Computed values

TiN(100) (clean surface), bis(cyclopentadienyl)ruthenium adsorbed on a full inhibitor layer of 3-hexyne (bound by hexyne → C6H9* + ½ H2; 2.8 per nm²), less one molecule per cell,, 1.78 nm² cell | transition-state theory on optB88-vdW//r2SCAN+rVV10 (remark: not checked against measurements; with estimated vibrations) | activation energy of non-dissociative desorption at 250 °C (Arrhenius): 0.92 eV | log10[k_des,mol (s⁻¹)] at 150 °C: 5.3 | log10[k_des,mol (s⁻¹)] at 250 °C: 7.4 | log10[k_des,mol (s⁻¹)] at 350 °C: 8.8
bare molybdenum(110), aniline adsorbed, 1.12 nm² cell | transition-state theory on rev-vdW-DF2//r2SCAN+rVV10 (remark: this method missed its lab check on desorption) | activation energy of non-dissociative desorption at 250 °C (Arrhenius): 3.17 eV | log10[k_des,mol (s⁻¹)] at 150 °C: -18.6 | log10[k_des,mol (s⁻¹)] at 250 °C: -11.3 | log10[k_des,mol (s⁻¹)] at 350 °C: -6.4 | log10[k_des,mol (s⁻¹)] at 450 °C: -2.9
bare Cu(111), AlCl3 adsorbed, 0.88 nm² cell | transition-state theory on r2SCAN+rVV10 | activation energy of non-dissociative desorption at 250 °C (Arrhenius): 1.51 eV | log10 of the pre-exponential for desorption of the adsorbed molecule without reaction, in s⁻¹, at 250 °C: 15.9 | log10[k_des,mol (s⁻¹)] at 150 °C: -2.1 | log10[k_des,mol (s⁻¹)] at 250 °C: 1.3 | log10[k_des,mol (s⁻¹)] at 350 °C: 3.7 | log10[k_des,mol (s⁻¹)] at 450 °C: 5.3
bare tungsten(110), pentakis(dimethylamido)tantalum adsorbed on a full inhibitor layer of butanethiol (bound by BuSH → C4H9* + S* + ½ H2; 2.7 per nm²), 1.48 nm² cell | transition-state theory on optB88-vdW//r2SCAN+rVV10 (remark: not checked against measurements; with estimated vibrations) | activation energy of non-dissociative desorption at 250 °C (Arrhenius): 1.05 eV | log10[k_des,mol (s⁻¹)] at 150 °C: 7.1 | log10[k_des,mol (s⁻¹)] at 250 °C: 9.5 | log10[k_des,mol (s⁻¹)] at 350 °C: 11.1
amorphous HfO2 with 6.7 OH per 100 Å² of surface, bis(ethylcyclopentadienyl)ruthenium adsorbed on a full inhibitor layer of butanethiol (bound by BuSH + OH* → C4H9S* + H2O; 3.3 per nm²), 1.19 nm² cell | transition-state theory on rev-vdW-DF2//r2SCAN+rVV10 (remark: not checked against measurements; one patch of a glass that a learned potential made; with estimated vibrations) | activation energy of non-dissociative desorption at 250 °C (Arrhenius): 0.58 eV | log10[k_des,mol (s⁻¹)] at 150 °C: 11.3 | log10[k_des,mol (s⁻¹)] at 250 °C: 12.6
amorphous SiO2 with 4.1 OH per 100 Å² of surface, acetylacetone (enol) adsorbed, 1.45 nm² cell | transition-state theory on ωB97M-V//r2SCAN+rVV10 (remark: not checked against measurements; one patch of a glass that a learned potential made; the slab has a lower form) | activation energy of non-dissociative desorption at 250 °C (Arrhenius): 1.05 eV | log10[k_des,mol (s⁻¹)] at 150 °C: 5.5 | log10[k_des,mol (s⁻¹)] at 250 °C: 7.9 | log10[k_des,mol (s⁻¹)] at 350 °C: 9.6 | log10[k_des,mol (s⁻¹)] at 450 °C: 10.7
amorphous TiO2 with 4.1 OH per 100 Å² of surface, tetrakis(dimethylamido)titanium adsorbed on a full inhibitor layer of (dimethylamino)trimethylsilane (bound by SiMe3(NMe2) + H* → SiC3H9* + C2H7N; 3.4 per nm²), less one molecule per cell,, 1.46 nm² cell | transition-state theory on HSE06-D3(BJ)//r2SCAN+rVV10 (remark: not checked against measurements; one patch of a glass that a learned potential made; with estimated vibrations) | activation energy of non-dissociative desorption at 250 °C (Arrhenius): 0.78 eV | log10[k_des,mol (s⁻¹)] at 150 °C: 9.6 | log10[k_des,mol (s⁻¹)] at 250 °C: 11.4 | log10[k_des,mol (s⁻¹)] at 350 °C: 12.5
a-Si3N4 surface bearing 4.3 NH2 groups and 4.3 NH groups per nm², RuO4 adsorbed on a full inhibitor layer of benzenethiol (bound by PhSH + NH2* → C6H5S* + NH3; 3.4 per nm²), less one molecule per cell,, 1.16 nm² cell | transition-state theory on rev-vdW-DF2//r2SCAN+rVV10 (remark: not checked against measurements; one patch of a glass that a learned potential made; the slab has a lower form; with estimated vibrations) | activation energy of non-dissociative desorption at 250 °C (Arrhenius): 0.29 eV | log10[k_des,mol (s⁻¹)] at 150 °C: 11.9 | log10[k_des,mol (s⁻¹)] at 250 °C: 12.6 | log10[k_des,mol (s⁻¹)] at 350 °C: 13.0
amorphous Ta2O5 with 4.7 OH per 100 Å² of surface, tetraisopropoxohafnium adsorbed, 1.27 nm² cell | transition-state theory on r2SCAN+rVV10 (remark: not checked against measurements; one patch of a glass that a learned potential made; the adsorbed molecule has a nearly broken bond; the slab has a lower form) | activation energy of non-dissociative desorption at 250 °C (Arrhenius): 2.87 eV | log10 of the pre-exponential for desorption of the adsorbed molecule without reaction, in s⁻¹, at 250 °C: 25.0 | log10[k_des,mol (s⁻¹)] at 150 °C: -9.2 | log10[k_des,mol (s⁻¹)] at 250 °C: -2.7 | log10[k_des,mol (s⁻¹)] at 350 °C: 1.8 | log10[k_des,mol (s⁻¹)] at 450 °C: 5.0
bare amorphous Al2O3 surface, bis(ethylcyclopentadienyl)ruthenium adsorbed, 1.11 nm² cell | transition-state theory on HSE06-D3(BJ)//r2SCAN+rVV10 (remark: not checked against measurements; includes a rearrangement of the surface; one patch of a glass that a learned potential made) | activation energy of non-dissociative desorption at 250 °C (Arrhenius): 1.64 eV | log10[k_des,mol (s⁻¹)] at 150 °C: -1.2 | log10[k_des,mol (s⁻¹)] at 250 °C: 2.6 | log10[k_des,mol (s⁻¹)] at 350 °C: 5.1 | log10[k_des,mol (s⁻¹)] at 450 °C: 6.9
bare ruthenium(0001), TiCl4 adsorbed on a full inhibitor layer of butanethiol (bound by BuSH → C4H9S* + ½ H2; 5.7 per nm²), less one molecule per cell,, 1.57 nm² cell | transition-state theory on r2SCAN+rVV10 (remark: not checked against measurements; each molecule is taken to wait as the bound ion; it binds more strongly between the inhibitors; the adsorbed precursor is ionized, so this holds only at about one per cell; with estimated vibrations) | activation energy of non-dissociative desorption at 250 °C (Arrhenius): 0.96 eV | log10 of the pre-exponential for desorption of the adsorbed molecule without reaction, in s⁻¹, at 250 °C: 16.2 | log10[k_des,mol (s⁻¹)] at 150 °C: 4.7 | log10[k_des,mol (s⁻¹)] at 250 °C: 6.9 | log10[k_des,mol (s⁻¹)] at 350 °C: 8.4
bare platinum(111), acetylacetone (enol) adsorbed, 1.07 nm² cell | transition-state theory on optB88-vdW//r2SCAN+rVV10 (remark: not checked against measurements; its electronic state is in doubt) | activation energy of non-dissociative desorption at 250 °C (Arrhenius): 1.09 eV | log10[k_des,mol (s⁻¹)] at 150 °C: 6.5 | log10[k_des,mol (s⁻¹)] at 250 °C: 9.0 | log10[k_des,mol (s⁻¹)] at 350 °C: 10.6 | log10[k_des,mol (s⁻¹)] at 450 °C: 11.8
Cu2O(100) with 5.6 bridging OH per nm² (a model of copper's native oxide), trimethylaluminium adsorbed, 1.43 nm² cell | transition-state theory on HSE06-D3(BJ)//r2SCAN+rVV10 (remark: not checked against measurements) | activation energy of non-dissociative desorption at 250 °C (Arrhenius): 1.41 eV | log10[k_des,mol (s⁻¹)] at 150 °C: 1.2 | log10[k_des,mol (s⁻¹)] at 250 °C: 4.4 | log10[k_des,mol (s⁻¹)] at 350 °C: 6.5 | log10[k_des,mol (s⁻¹)] at 450 °C: 8.1
amorphous Si2N2O surface terminated with 1.7 NH2, 3.4 OH and 3.4 NH groups per nm², BCl3 adsorbed, 1.18 nm² cell | transition-state theory on r2SCAN+rVV10 (remark: not checked against measurements; includes a surface proton's move; one patch of a glass that a learned potential made; the slab has a lower form) | activation energy of non-dissociative desorption at 250 °C (Arrhenius): 1.47 eV | log10 of the pre-exponential for desorption of the adsorbed molecule without reaction, in s⁻¹, at 250 °C: 17.9 | log10[k_des,mol (s⁻¹)] at 150 °C: 0.4 | log10[k_des,mol (s⁻¹)] at 250 °C: 3.7 | log10[k_des,mol (s⁻¹)] at 350 °C: 6.0 | log10[k_des,mol (s⁻¹)] at 450 °C: 7.6
bare cobalt(0001), MoCl5 adsorbed on a full inhibitor layer of acetylacetone (enol) (bound by Hacac → C5H7O2* + ½ H2; 2.7 per nm²), less one molecule per cell,, 1.47 nm² cell | transition-state theory on r2SCAN+rVV10 (remark: not checked against measurements; the inhibitors move aside, over an unknown barrier; with estimated vibrations) | activation energy of non-dissociative desorption at 400 °C (Arrhenius): 4.36 eV | log10 of the pre-exponential for desorption of the adsorbed molecule without reaction, in s⁻¹, at 400 °C: 17.9 | log10[k_des,mol (s⁻¹)] at 250 °C: -24.1 | log10[k_des,mol (s⁻¹)] at 400 °C: -14.7 | log10[k_des,mol (s⁻¹)] at 550 °C: -8.8